Calculations on a single Cu adatom on Ta(110) with Mg in a quarter of its top layer with r2SCAN+rVV10 (remark: the added element's arrangement is assumed) yield a d_TS(ad–Ta), shortest, lowest-barrier hop of 2.41 Å, a saddle-point height over the outermost atom of the clean surface, lowest-energy hopping path of 1.47 Å, a Bader charge at the transition state of the lowest-barrier hop of -0.59 e and an absolute value of the Hirshfeld-projected spin moment on the adatom, easiest-hop TS of 0.00 μ_B.